When a neutral Se vacancy (next to 3 Ga) in InGaSSe (P3m1) (32-atom cell, from the pure elements) is calculated with PBE+D3(BJ) (remark: doubtful), the formation enthalpy is 2.94 eV.

When a neutral Ga vacancy in In3GaN4 (Pm) (32-atom cell, from the pure elements) is calculated with optB88-vdW (remark: doubtful: it includes the strain energy of another functional's geometry), the formation enthalpy is 6.98 eV.

We ran DFT (LDA) on a neutral Sc vacancy (site 2 of 2) in ScInN₂ (P2/m) (24-atom cell, from the pure elements) (remark: doubtful: it includes the strain energy of another functional's geometry) and found that its formation enthalpy is 9.51 eV.

We ran DFT-PBEsol on neutral Li at an interstitial site in anti-K2NiF4-type Ca₄Sb₂O (35-atom cell, from the pure elements) and found that its formation enthalpy is 0.54 eV.

We ran DFT-PBE on a neutral Si vacancy (next to 3 Mo, 2 Si and 4 Ti) in TiMoSi₂ (Pmn2₁) (32-atom cell, from the pure elements) and found that its formation enthalpy is 2.13 eV.

When a neutral As vacancy (site 1 of 2) in Mg₆As₂BiSb (C2) (30-atom cell, from the pure elements) is calculated with DFT-PBEsol (remark: doubtful: it includes the strain energy of another functional's geometry), the formation enthalpy is 2.56 eV.

We ran MACE-MPA-0 (machine-learned potential) on a neutral Si vacancy in CeCo₂Si₂ (I4/mmm) (25-atom cell, from the pure elements) and found that its formation enthalpy is 3.27 eV.

We ran rev-vdW-DF2 on a neutral S vacancy (site 3 of 3) in Mo2S3Te (P3m1) (24-atom cell, from the pure elements) and found that its formation enthalpy is 3.39 eV.

When neutral Sn on the Si site (site 1 of 3) in SnSi₃C₄ (P3m1) (32-atom cell, from the pure elements) is calculated with PBE+D3(BJ) (remark: doubtful: it includes the strain energy of another functional's geometry), the formation enthalpy is 2.75 eV.

When neutral Se on the Pt site in SnPtS₂Se₂ (P3m1) (24-atom cell, from the pure elements) is calculated with r2SCAN+D3(BJ), the formation enthalpy is 2.14 eV.

We ran PET-OMAD-S (machine-learned potential) on a neutral Ba vacancy in BaPbSO6 (F-43m) (36-atom cell, from the pure elements) and found that its formation enthalpy is 7.39 eV.

We ran DFT-PBE on a neutral O vacancy (site 1 of 2) in niobium dioxide (I4₁/a) (24-atom cell, O-rich) and found that its formation enthalpy is 5.72 eV.